Calculated properties

otherwise clean silicon(001)-2×1, strained by −3.0% in-plane, reaction SiH2* → SiH* + H* (decomposition of an adsorbed fragment; the group's H moves to a surface Si atom that is bonded to its site) bridging neighbouring atoms of two dimers in one row (Si and Si), 2.22 nm² slab cell; RPBE//r2SCAN+rVV10 (remark: r2SCAN+rVV10 missed its lab check on barriers; a spin crossing wasn't calculated; a state with two lone dangling bonds may have a lower, spin-polarized form; its electronic state is in doubt); activation energy of the reverse reaction: 0.69 eV